Relaxed structures from a DFT study of atomic N adsorbed on Rh(111) precovered with 2.5 Me-amd per nm²

They can include metastable forms and reference structures, such as a clean host or a free molecule. Learned potentials proposed many of the starting structures, and made any amorphous part.

A slab (C16H36N9Rh100), relaxed in rev-vdW-DF2 with the first 50 atoms held:
161
Lattice="13.4753 0 0 -6.7377 11.67 0 0 0 25" pbc="T T F"
Rh 0 1.556 6
Rh 2.695 1.556 6
Rh 5.39 1.556 6
Rh 8.085 1.556 6
Rh 10.78 1.556 6
Rh -1.347 3.89 6
Rh 1.348 3.89 6
Rh 4.043 3.89 6
Rh 6.738 3.89 6
Rh 9.433 3.89 6
Rh -2.695 6.224 6
Rh 0 6.224 6
Rh 2.695 6.224 6
Rh 5.39 6.224 6
Rh 8.085 6.224 6
Rh -4.043 8.558 6
Rh -1.347 8.558 6
Rh 1.348 8.558 6
Rh 4.043 8.558 6
Rh 6.738 8.558 6
Rh -5.39 10.892 6
Rh -2.695 10.892 6
Rh 0 10.892 6
Rh 2.695 10.892 6
Rh 5.39 10.892 6
Rh 1.348 0.778 8.2
Rh 4.043 0.778 8.2
Rh 6.738 0.778 8.2
Rh 9.433 0.778 8.2
Rh 12.128 0.778 8.2
Rh 0 3.112 8.2
Rh 2.695 3.112 8.2
Rh 5.39 3.112 8.2
Rh 8.085 3.112 8.2
Rh 10.78 3.112 8.2
Rh -1.347 5.446 8.2
Rh 1.348 5.446 8.2
Rh 4.043 5.446 8.2
Rh 6.738 5.446 8.2
Rh 9.433 5.446 8.2
Rh -2.695 7.78 8.2
Rh 0 7.78 8.2
Rh 2.695 7.78 8.2
Rh 5.39 7.78 8.2
Rh 8.085 7.78 8.2
Rh -4.043 10.114 8.2
Rh -1.347 10.114 8.2
Rh 1.348 10.114 8.2
Rh 4.043 10.114 8.2
Rh 6.738 10.114 8.2
Rh 1.35 2.335 10.341
Rh -4.038 7.006 10.327
Rh 0 9.336 10.337
Rh 5.39 9.338 10.342
Rh 8.083 -0.001 10.373
Rh -1.351 2.346 10.376
Rh 4.047 2.349 10.372
Rh 6.749 2.325 10.371
Rh 9.42 2.325 10.366
Rh -2.688 4.663 10.389
Rh 0 4.67 10.372
Rh 2.71 4.661 10.367
Rh 5.398 4.667 10.376
Rh 8.096 4.675 10.355
Rh -1.343 6.997 10.39
Rh 1.343 6.989 10.375
Rh 4.055 6.995 10.373
Rh 6.737 7 10.389
Rh -5.39 9.34 10.391
Rh -2.698 9.337 10.386
Rh 2.693 9.349 10.371
Rh -6.725 11.666 10.372
Rh -4.041 11.667 10.377
Rh -1.362 11.665 10.371
Rh 4.033 11.665 10.374
Rh 0.011 1.563 12.501
Rh 2.694 1.58 12.506
Rh 5.386 1.555 12.498
Rh 10.806 1.56 12.504
Rh 9.426 3.841 12.508
Rh 1.362 3.877 12.498
Rh 6.756 3.873 12.509
Rh 2.682 6.237 12.501
Rh -1.3 8.584 12.51
Rh 1.345 8.56 12.504
Rh 4.031 8.563 12.504
Rh 6.685 8.585 12.516
Rh -0.015 10.887 12.501
Rh 5.39 10.898 12.505
Rh 8.089 1.537 12.646
Rh 4.039 3.894 12.646
Rh -2.676 6.205 12.603
Rh -0.004 6.222 12.649
Rh 8.034 6.189 12.6
Rh -4.051 8.585 12.598
Rh 2.697 10.899 12.65
Rh -1.34 3.892 12.652
Rh 5.374 6.219 12.656
Rh -5.379 10.897 12.662
Rh -2.697 10.885 12.65
N 9.41 6.992 13.639
N 8.168 1.399 14.69
N -1.21 4.025 14.689
N 4.092 4.049 14.688
N 0.017 6.009 14.684
N 5.288 6.052 14.693
N -2.842 10.896 14.692
N -5.173 10.977 14.704
N 2.603 11.053 14.694
H 2.733 2.461 14.801
H 10.862 2.484 14.831
H 6.842 3.012 14.795
H 0.806 7.937 14.837
H 6.085 7.979 14.819
H 3.398 9.122 14.812
H -0.762 11.1 14.809
H 6.256 11.377 14.822
C 8.815 0.428 15.343
C -0.488 4.951 15.327
C 4.764 5.005 15.34
C -4.006 10.858 15.347
C 0.74 7.02 15.446
C 7.541 2.471 15.457
C 3.451 2.986 15.456
C 11.612 2.98 15.47
C 5.963 7.091 15.464
C 3.216 9.984 15.476
C -1.602 10.787 15.452
C 7.075 11.059 15.489
H 1.779 6.706 15.674
H -1.153 2.2 15.806
H 4.179 2.229 15.809
H 8.277 3.212 15.827
H 6.977 6.783 15.781
H -1.4 9.747 15.775
H 6.789 10.084 15.926
H 4.192 10.28 15.905
H 0.414 0.136 16.301
H 6.956 2.084 16.31
H 2.884 3.377 16.32
H 11.084 3.392 16.349
H 5.378 7.401 16.349
H 2.557 9.639 16.294
H -1.6 11.447 16.34
H 0.223 7.282 16.387
C 8.962 0.51 16.848
C -0.224 4.794 16.811
C 4.95 4.902 16.84
C -3.995 10.67 16.849
H -0.249 3.739 17.105
H 0.762 5.195 17.074
H 5.929 5.298 17.136
H -3.189 9.989 17.146
H 9.911 0.067 17.173
H 8.938 1.548 17.195
H 4.889 3.863 17.178
H -4.939 10.249 17.208
H -0.976 5.331 17.413
H 4.181 5.48 17.381
H -3.831 11.628 17.372
H 1.412 11.634 17.359

A slab (C16H36N9Rh100), relaxed in rev-vdW-DF2 with the first 50 atoms held:
161
Lattice="13.4753 0 0 -6.7377 11.67 0 0 0 25" pbc="T T F"
Rh 0 1.556 6
Rh 2.695 1.556 6
Rh 5.39 1.556 6
Rh 8.085 1.556 6
Rh 10.78 1.556 6
Rh -1.347 3.89 6
Rh 1.348 3.89 6
Rh 4.043 3.89 6
Rh 6.738 3.89 6
Rh 9.433 3.89 6
Rh -2.695 6.224 6
Rh 0 6.224 6
Rh 2.695 6.224 6
Rh 5.39 6.224 6
Rh 8.085 6.224 6
Rh -4.043 8.558 6
Rh -1.347 8.558 6
Rh 1.348 8.558 6
Rh 4.043 8.558 6
Rh 6.738 8.558 6
Rh -5.39 10.892 6
Rh -2.695 10.892 6
Rh 0 10.892 6
Rh 2.695 10.892 6
Rh 5.39 10.892 6
Rh 1.348 0.778 8.2
Rh 4.043 0.778 8.2
Rh 6.738 0.778 8.2
Rh 9.433 0.778 8.2
Rh 12.128 0.778 8.2
Rh 0 3.112 8.2
Rh 2.695 3.112 8.2
Rh 5.39 3.112 8.2
Rh 8.085 3.112 8.2
Rh 10.78 3.112 8.2
Rh -1.347 5.446 8.2
Rh 1.348 5.446 8.2
Rh 4.043 5.446 8.2
Rh 6.738 5.446 8.2
Rh 9.433 5.446 8.2
Rh -2.695 7.78 8.2
Rh 0 7.78 8.2
Rh 2.695 7.78 8.2
Rh 5.39 7.78 8.2
Rh 8.085 7.78 8.2
Rh -4.043 10.114 8.2
Rh -1.347 10.114 8.2
Rh 1.348 10.114 8.2
Rh 4.043 10.114 8.2
Rh 6.738 10.114 8.2
Rh 2.696 4.667 10.343
Rh -4.043 7.004 10.325
Rh -6.736 11.668 10.342
Rh 2.696 0.007 10.377
Rh 5.39 0.014 10.368
Rh 1.362 2.327 10.376
Rh 4.045 2.336 10.371
Rh 6.725 2.326 10.377
Rh 9.446 2.322 10.366
Rh 12.118 2.329 10.381
Rh -0.006 4.682 10.383
Rh 5.393 4.683 10.377
Rh 8.09 4.668 10.357
Rh 10.773 4.673 10.36
Rh -1.356 7.004 10.387
Rh 1.337 6.996 10.37
Rh 4.055 6.996 10.367
Rh 6.748 7.003 10.386
Rh -2.685 9.324 10.387
Rh -0.011 9.333 10.365
Rh 2.697 9.344 10.371
Rh 5.4 9.333 10.368
Rh 8.075 9.316 10.39
Rh 1.361 11.658 10.365
Rh 4.044 11.668 10.369
Rh 0.005 1.555 12.508
Rh 8.062 1.566 12.501
Rh 9.423 3.843 12.511
Rh -1.35 3.883 12.522
Rh 1.353 3.891 12.505
Rh 4.032 3.908 12.505
Rh 6.747 3.889 12.521
Rh 2.697 6.224 12.502
Rh 1.372 8.57 12.496
Rh 4.02 8.566 12.498
Rh -5.393 10.898 12.519
Rh -2.698 10.874 12.512
Rh 0.006 10.901 12.496
Rh 5.405 10.902 12.497
Rh 5.382 1.557 12.64
Rh -2.663 6.181 12.594
Rh 5.381 6.233 12.649
Rh 8.05 6.179 12.593
Rh -4.047 8.601 12.591
Rh -1.291 8.581 12.643
Rh 6.683 8.58 12.646
Rh 2.698 10.901 12.638
Rh 10.779 1.547 12.655
Rh 2.705 1.558 12.66
Rh 0.011 6.232 12.651
N 9.43 6.998 13.621
N 10.652 1.393 14.693
N 5.237 1.511 14.683
N 2.905 1.569 14.701
N -0.011 6.439 14.689
N 5.444 6.384 14.685
N -1.201 8.445 14.68
N 6.534 8.446 14.683
N 2.817 11.006 14.678
H 7.29 1.106 14.766
H 0.828 1.377 14.822
H 11.289 3.381 14.826
H 4.22 4.693 14.814
H 1.326 4.837 14.796
H 1.554 9.343 14.807
H -2.033 10.362 14.796
H 7.192 10.424 14.804
C 10.188 0.315 15.332
C 4.079 1.596 15.344
C -0.671 7.406 15.334
C 6.078 7.369 15.331
C 6.481 1.431 15.443
C 2.285 9.879 15.436
C 1.68 1.571 15.494
C 11.187 2.499 15.481
C 4.913 5.266 15.455
C 0.664 5.408 15.47
C -1.862 9.491 15.452
C 7.111 9.539 15.457
H 3.074 9.151 15.711
H 5.71 4.569 15.778
H -2.851 9.164 15.829
H -5.343 9.303 15.814
H -1.285 2.276 15.891
H 6.783 2.412 15.86
H -0.048 4.689 15.918
H 1.496 2.547 15.982
H 6.423 0.691 16.262
H 1.685 0.781 16.268
H 10.513 2.781 16.31
H 4.344 5.603 16.341
H 1.296 5.836 16.269
H -1.244 9.833 16.303
H 6.479 9.819 16.32
H 1.756 10.206 16.351
C 10.385 0.192 16.83
C -0.819 7.337 16.84
C 6.284 7.252 16.826
C 4.086 1.717 16.854
H 6.453 6.207 17.111
H -1.799 7.719 17.148
H 3.813 10.816 17.114
H 11.249 0.775 17.165
H 5.019 2.16 17.215
H 3.256 2.344 17.201
H -0.728 6.309 17.204
H 7.152 7.833 17.153
H 3.974 0.728 17.333
H -0.049 7.945 17.345
H 9.501 0.552 17.384
H 5.403 7.612 17.385

A slab (C16H36N9Rh100), relaxed in rev-vdW-DF2 with the first 50 atoms held:
161
Lattice="13.4753 0 0 -6.7377 11.67 0 0 0 25" pbc="T T F"
Rh 0 1.556 6
Rh 2.695 1.556 6
Rh 5.39 1.556 6
Rh 8.085 1.556 6
Rh 10.78 1.556 6
Rh -1.347 3.89 6
Rh 1.348 3.89 6
Rh 4.043 3.89 6
Rh 6.738 3.89 6
Rh 9.433 3.89 6
Rh -2.695 6.224 6
Rh 0 6.224 6
Rh 2.695 6.224 6
Rh 5.39 6.224 6
Rh 8.085 6.224 6
Rh -4.043 8.558 6
Rh -1.347 8.558 6
Rh 1.348 8.558 6
Rh 4.043 8.558 6
Rh 6.738 8.558 6
Rh -5.39 10.892 6
Rh -2.695 10.892 6
Rh 0 10.892 6
Rh 2.695 10.892 6
Rh 5.39 10.892 6
Rh 1.348 0.778 8.2
Rh 4.043 0.778 8.2
Rh 6.738 0.778 8.2
Rh 9.433 0.778 8.2
Rh 12.128 0.778 8.2
Rh 0 3.112 8.2
Rh 2.695 3.112 8.2
Rh 5.39 3.112 8.2
Rh 8.085 3.112 8.2
Rh 10.78 3.112 8.2
Rh -1.347 5.446 8.2
Rh 1.348 5.446 8.2
Rh 4.043 5.446 8.2
Rh 6.738 5.446 8.2
Rh 9.433 5.446 8.2
Rh -2.695 7.78 8.2
Rh 0 7.78 8.2
Rh 2.695 7.78 8.2
Rh 5.39 7.78 8.2
Rh 8.085 7.78 8.2
Rh -4.043 10.114 8.2
Rh -1.347 10.114 8.2
Rh 1.348 10.114 8.2
Rh 4.043 10.114 8.2
Rh 6.738 10.114 8.2
Rh 8.085 0.003 10.34
Rh 1.35 2.336 10.343
Rh -1.346 7.002 10.342
Rh 5.383 9.336 10.326
Rh 5.387 0.014 10.375
Rh 10.784 0.003 10.387
Rh -1.344 2.327 10.376
Rh 4.058 2.327 10.367
Rh 6.741 2.336 10.369
Rh 9.447 2.325 10.369
Rh -2.685 4.66 10.371
Rh -0.013 4.661 10.374
Rh 2.698 4.685 10.378
Rh 5.407 4.66 10.366
Rh 8.083 4.661 10.376
Rh -4.048 7.016 10.376
Rh 1.349 7 10.374
Rh 4.036 6.999 10.386
Rh 6.726 7.009 10.357
Rh -2.704 9.331 10.373
Rh 0.013 9.327 10.373
Rh 2.691 9.332 10.388
Rh 8.076 9.339 10.392
Rh -6.728 11.654 10.383
Rh -4.051 11.665 10.369
Rh 0.03 1.561 12.511
Rh 2.695 1.578 12.508
Rh 8.093 1.55 12.497
Rh 1.344 3.883 12.508
Rh 4.013 3.889 12.504
Rh 9.421 3.902 12.503
Rh -2.695 6.225 12.505
Rh -0.027 6.214 12.504
Rh 5.393 6.177 12.505
Rh 8.075 6.222 12.514
Rh -1.345 8.55 12.504
Rh -2.66 10.901 12.5
Rh 0.001 10.892 12.504
Rh 2.652 10.918 12.513
Rh 5.395 1.564 12.649
Rh 10.777 1.567 12.649
Rh 6.737 3.88 12.643
Rh 4.015 8.545 12.596
Rh 6.771 8.522 12.601
Rh -5.324 10.916 12.643
Rh 5.391 10.942 12.586
Rh -1.357 3.889 12.652
Rh 2.693 6.224 12.651
Rh 1.346 8.547 12.658
Rh -4.03 8.569 12.65
N 5.396 9.349 13.628
N 5.465 1.739 14.688
N 10.829 1.74 14.691
N -1.43 3.731 14.69
N 6.72 3.704 14.681
N 2.624 6.366 14.693
N 1.388 8.345 14.698
N -4.07 8.753 14.69
N -5.244 10.77 14.683
H 4.042 0.215 14.817
H 9.45 0.174 14.8
H 0.138 0.687 14.783
H 4.042 4.829 14.788
H -0.598 5.646 14.818
H 7.539 5.622 14.827
H -3.272 6.824 14.811
H 0.529 10.245 14.825
C 6.186 2.665 15.33
C 11.511 2.689 15.339
C 1.949 7.317 15.344
C -4.603 9.795 15.336
C 7.455 4.708 15.44
C 0.829 0.146 15.452
C 4.766 0.725 15.472
C 10.177 0.683 15.458
C -0.748 4.762 15.463
C 3.341 5.353 15.46
C -3.435 7.696 15.468
C 0.72 9.379 15.48
H 8.487 4.377 15.675
H 0.253 4.433 15.802
H 4.156 11.583 15.803
H 1.542 0.891 15.856
H 2.662 4.585 15.881
H -2.443 7.999 15.858
H -0.263 9.043 15.866
H -1.287 11.622 15.87
H 9.616 1.079 16.323
H 4.202 1.17 16.312
H -1.338 5.087 16.34
H 3.94 5.797 16.276
H -4.067 7.363 16.312
H 1.339 9.729 16.327
H -6.512 11.4 16.279
H 6.939 4.987 16.376
C 6.409 2.533 16.823
C 11.696 2.588 16.84
C 1.806 7.233 16.85
C -4.465 9.873 16.843
H 6.325 1.49 17.146
H 7.409 2.892 17.097
H -0.79 2.961 17.133
H 11.611 1.552 17.183
H 1.918 6.204 17.205
H 0.822 7.597 17.168
H -3.505 9.453 17.168
H -4.517 10.909 17.195
H -5.266 9.305 17.345
H 5.675 3.125 17.396
H 10.944 3.187 17.38
H 2.568 7.85 17.356

A slab (C16H36N9Rh100), relaxed in rev-vdW-DF2 with the first 50 atoms held:
161
Lattice="13.4753 0 0 -6.7377 11.67 0 0 0 25" pbc="T T F"
Rh 0 1.556 6
Rh 2.695 1.556 6
Rh 5.39 1.556 6
Rh 8.085 1.556 6
Rh 10.78 1.556 6
Rh -1.347 3.89 6
Rh 1.348 3.89 6
Rh 4.043 3.89 6
Rh 6.738 3.89 6
Rh 9.433 3.89 6
Rh -2.695 6.224 6
Rh 0 6.224 6
Rh 2.695 6.224 6
Rh 5.39 6.224 6
Rh 8.085 6.224 6
Rh -4.043 8.558 6
Rh -1.347 8.558 6
Rh 1.348 8.558 6
Rh 4.043 8.558 6
Rh 6.738 8.558 6
Rh -5.39 10.892 6
Rh -2.695 10.892 6
Rh 0 10.892 6
Rh 2.695 10.892 6
Rh 5.39 10.892 6
Rh 1.348 0.778 8.2
Rh 4.043 0.778 8.2
Rh 6.738 0.778 8.2
Rh 9.433 0.778 8.2
Rh 12.128 0.778 8.2
Rh 0 3.112 8.2
Rh 2.695 3.112 8.2
Rh 5.39 3.112 8.2
Rh 8.085 3.112 8.2
Rh 10.78 3.112 8.2
Rh -1.347 5.446 8.2
Rh 1.348 5.446 8.2
Rh 4.043 5.446 8.2
Rh 6.738 5.446 8.2
Rh 9.433 5.446 8.2
Rh -2.695 7.78 8.2
Rh 0 7.78 8.2
Rh 2.695 7.78 8.2
Rh 5.39 7.78 8.2
Rh 8.085 7.78 8.2
Rh -4.043 10.114 8.2
Rh -1.347 10.114 8.2
Rh 1.348 10.114 8.2
Rh 4.043 10.114 8.2
Rh 6.738 10.114 8.2
Rh 0.001 4.668 10.341
Rh 5.393 4.665 10.338
Rh -2.691 9.335 10.343
Rh 5.387 9.329 10.327
Rh 5.394 0.013 10.369
Rh 8.086 0.018 10.37
Rh -1.333 2.319 10.379
Rh 1.341 2.328 10.372
Rh 4.054 2.323 10.372
Rh 6.743 2.335 10.368
Rh 9.426 2.334 10.378
Rh -2.697 4.678 10.375
Rh 2.694 4.681 10.374
Rh 8.087 4.682 10.37
Rh -4.045 7.007 10.373
Rh -1.36 6.993 10.373
Rh 1.349 7.001 10.373
Rh 4.038 7 10.39
Rh 6.744 7.003 10.389
Rh 0.017 9.328 10.376
Rh 2.69 9.331 10.385
Rh -5.398 9.353 10.388
Rh -4.051 11.665 10.369
Rh 4.044 11.654 10.355
Rh 6.736 11.658 10.387
Rh 2.72 1.589 12.5
Rh 10.777 1.554 12.516
Rh -1.347 3.889 12.507
Rh 1.34 3.897 12.504
Rh 4.041 3.89 12.504
Rh 6.737 3.901 12.501
Rh 9.433 3.872 12.507
Rh -0.022 6.205 12.5
Rh 5.39 6.169 12.508
Rh -4.025 8.582 12.51
Rh -1.356 8.562 12.508
Rh -2.678 10.881 12.505
Rh -0.013 10.867 12.502
Rh 2.661 10.918 12.505
Rh 5.398 1.552 12.645
Rh 8.072 1.556 12.642
Rh -2.702 6.215 12.647
Rh 8.091 6.214 12.647
Rh 4.015 8.544 12.598
Rh 6.78 8.535 12.593
Rh -5.338 10.935 12.638
Rh 5.377 10.943 12.596
Rh 0.014 1.562 12.663
Rh 2.688 6.226 12.66
Rh 1.346 8.551 12.651
N 5.402 9.341 13.629
N 0.18 1.431 14.7
N 5.571 1.52 14.685
N 7.9 1.619 14.681
N 8.267 6.146 14.689
N -2.878 6.249 14.687
N 2.522 6.351 14.698
N 1.44 8.418 14.692
N -5.424 11.062 14.678
H 3.532 1.065 14.803
H 9.971 1.368 14.822
H -0.523 3.394 14.824
H 3.728 4.65 14.826
H 6.234 5.673 14.792
H -0.796 6.085 14.81
H -4.177 9.385 14.797
H 0.851 10.424 14.794
C 0.67 0.361 15.337
C 6.733 1.666 15.331
C 9.428 6.275 15.337
C 1.911 7.351 15.344
C 9.137 1.736 15.445
C -4.882 9.943 15.44
C 4.342 1.414 15.465
C -0.382 2.524 15.486
C 3.063 5.243 15.477
C 7.029 6.053 15.457
C -1.647 6.349 15.461
C 0.925 9.547 15.461
H 9.365 2.789 15.706
H 2.271 4.559 15.839
H 6.692 7.039 15.831
H -1.469 7.38 15.826
H 7.801 9.236 15.75
H 12.103 2.272 15.912
H 4.025 2.386 15.889
H -0.09 9.357 15.859
H 4.437 0.678 16.286
H 0.293 2.835 16.305
H 7.114 5.348 16.303
H 3.661 5.591 16.339
H -1.636 5.656 16.323
H 1.598 9.824 16.293
H -4.32 10.276 16.331
H 9.121 1.127 16.366
C 0.497 0.238 16.836
C 6.731 1.896 16.828
C 9.433 6.461 16.841
C 1.748 7.26 16.847
H 7.543 2.574 17.117
H -3.258 7.169 17.138
H 7.047 10.864 17.115
H -0.345 0.839 17.193
H 5.786 2.34 17.16
H 1.554 6.224 17.152
H 8.475 6.848 17.201
H 0.916 7.878 17.197
H 1.403 0.57 17.373
H 6.873 0.952 17.381
H 9.633 5.51 17.363
H 2.661 7.594 17.368
